{"compound": "Ge vacancy near the interface of pseudomorphic Si on Si0.75Ge0.25(001)", "system": "7.5 Å into the Si0.75Ge0.25 from interface 1, at a site bonded to 2 Ge + 2 Si", "method": "HSE06", "remark": "one site in one model; includes a wider rearrangement of the stack; this method missed its lab check", "vertical charge transition level above the Si0.75Ge0.25 VBM (charge +1 → 0) [eV]": 0.25, "structural relaxation energy after vertical charging, q = +1 to q = 0 [eV]": 0.16, "vertical charge transition level above the Si0.75Ge0.25 VBM (charge 0 → +1) [eV]": -0.16, "structural relaxation energy after vertical charging, q = 0 to q = +1 [eV]": 0.25, "1D configuration coordinate offset ΔQ, charge states +1/0 [amu^½ Å]": 6.2}
{"compound": "near-interface V_Si in a SiO2/Si0.75Ge0.25(110) stack (Si0.75Ge0.25 strained to Si)", "system": "8.7 Å into the Si0.75Ge0.25 from interface 1, at a site bonded to 4 Si", "method": "HSE06", "remark": "one site in one model; one charge is only metastable; a nearby site is lower; a lower state of another sort isn't counted; not converged with the cell's size; this method missed its lab check", "vertical charge transition level above the Si0.75Ge0.25 VBM (charge +2 → +1) [eV]": -0.16, "structural relaxation energy after vertical charging, q = +2 to q = +1 [eV]": 0.19, "vertical charge transition level above the Si0.75Ge0.25 VBM (charge +1 → +2) [eV]": -0.51, "structural relaxation energy after vertical charging, q = +1 to q = +2 [eV]": 0.17, "1D configuration coordinate offset ΔQ, charge states +2/+1 [amu^½ Å]": 5.5}